Calculated properties

FePd<sub>9</sub>Ti<sub>2</sub> (P4/mmm, tetragonal), sheared by +4.5% between the [001] and [100] axes by PBEsol+DMFT => largest lasting moment of a d shell in the paramagnet 3.044 μB, largest instantaneous moment of a d shell 3.143 μB
O<sub>10</sub>Pb<sub>4</sub>V<sub>3</sub> (I4/mmm, tetragonal) by mBEEF => density of states within about 0.4 eV of the Fermi level 0.325 states/eV per atom, spin polarisation near the Fermi level 99.26 %, largest spin moment on one atom 1.151 μB
Sn<sub>2</sub>TaZr<sub>3</sub> (P-3m1, trigonal) by DFT (r2SCAN) => volume 21 Å³/atom
Ca<sub>3</sub>OSi (Imma, orthorhombic) by DFT-LDA (remark: doubtful: it includes the strain energy of another functional's geometry) => formation energy -1.8 eV/atom
Ba<sub>2</sub>NiO<sub>6</sub>U (Fm-3m, cubic) by DSH => calculated band gap 4.2 eV
UAgGa (P63/mmc) by DFT (PBEsol) => bulk modulus 112 GPa
CsS<sub>2</sub>Y (P6<sub>3</sub>/mmc, hexagonal) by MACE-MPA-0 (machine-learned potential) => shear modulus (Hill average) 25.35 GPa, Young's modulus (Hill average) 62.99 GPa, elastic constant C11 75.06 GPa, elastic constant C12 23.71 GPa, elastic constant C13 21.73 GPa, elastic constant C33 82.52 GPa
FeNi<sub>4</sub>Pd<sub>2</sub>Pt (Pmmm, orthorhombic) by DFT (PBEsol) => bulk modulus 221 GPa
MoSe<sub>4</sub>Ta (C2/m, monoclinic) by r2SCAN+rVV10 => mean distance from the Mo site to its 6 nearest neighbours 2.562 Å
CoIrTa (Cmcm, orthorhombic), same cell size and shape as TaCoNi by WC => density of states within about 0.2 eV of the Fermi level 0.779 states/eV per atom
Ir<sub>2</sub>MnZn (Fm-3m, cubic) by PBEsol+SOC (remark: not the ground state) => magnetic moment 0.8 μB/atom
MgO<sub>4</sub>SnZn (Cm, monoclinic) by MACE-MPA-0+D3(BJ) (machine-learned potential) => bulk modulus 139 GPa
NaGe6 (Cmcm) by HISS => density of states within about 0.4 eV of the Fermi level 0.263 states/eV per atom
Ba<sub>2</sub>O<sub>6</sub>ScTa (Pmm2, orthorhombic) by DFT (PBEsol) => formation energy -3.3 eV/atom
CuFeO<sub>6</sub>Sb<sub>2</sub> (R3, rhombohedral) by DFT (PBEsol) => formation energy -1.2 eV/atom
Al<sub>2</sub>CuPSe<sub>2</sub> (I-4m2, tetragonal) by DFT (PBEsol) => volume 21 Å³/atom